diffusion Monte Carlo on cohesion (with LDA's fixed nodes, against r2SCAN) run on LiCaPO4 (P61) finished: correction by diffusion Monte Carlo to the cohesive energy = -0.03 eV per atom
r2SCAN+DMFT at 600 K with a fixed double counting, paramagnetic run on ScMn6Sn6 (P6/mmm) finished: paramagnet's gap by DMFT = 0.0 eV, largest instantaneous local moment along one axis by DMFT = 3.18 μB, paramagnet's largest lasting local moment along one axis by DMFT = 2.81 μB
HSE run on chalcopyrite ZnSiAs2 (I-42d) finished: net magnetic moment = 0.00 μB/atom
r²SCAN run on CsLiCd3O4 (Cm) finished: volume = 16.0 Å³/atom
the relaxation of a second structure type (r2SCAN) run on antifluorite Mg2Si finished: calculated change of the functional's gap to the rutile form = -0.44 eV, change of volume to the rutile form = 15.6 %
r2SCAN+U run on schafarzikite-type NiSb2O4 finished: calculated band gap = 2.44 eV
r²SCAN run on YInO3 (Pnma) finished: bulk modulus = 165 GPa
r²SCAN run on ErTiSi (P4/nmm) finished: shear modulus = 62 GPa, Young's modulus = 154 GPa
r²SCAN run on ZrInSn (Cmcm) finished: bulk modulus = 90 GPa
GLLB-SC run on TiGeO3 (R-3) finished: calculated excess of the least direct gap over the band gap in GLLB-SC = 0.46 eV
r²SCAN run on YHfNi (Cmcm) finished: shear modulus = 32 GPa, Young's modulus = 84 GPa
r²SCAN run on Zr4Zn2O (1 1 1) surface (Pbam) finished: work function = 3.52 eV
r²SCAN run on Ga2Hf5N3 (R-3m) finished: net magnetic moment = 0.00 μB/atom
r²SCAN run on Sc2Zr (C2/m) finished: density = 4.13 g/cm³, energy above competing phases = 6 meV/atom, cohesive energy = 4.58 eV/atom, states at Fermi level = 0.81 per eV per atom
r²SCAN run on Ca2RuIrO6 (C2/m) finished: net magnetic moment = 0.00 μB/atom
r²SCAN run on Ta3O8 (Pmma), (201) surface finished: work function = 7.37 eV